We ran r²SCAN+rVV10 on the reaction SiH2Br2(g) → SiH2Br* + Br* (dissociative adsorption) at the two atoms of one dimer (bare Si and bare Si) on Si(001) 2x1 (rest of the surface covered with Cl) (2.36 nm² supercell) and found that its zero-point correction to the activation barrier (from the adsorbed state) is -0.01 eV, its zero-point correction to the transition-state energy (relative to the separated reactants) is 0.00 eV, its zero-point correction to the adsorption energy before reaction is 0.01 eV and its zero-point correction to the reaction energy (from the separated reactants to the product) is 0.04 eV.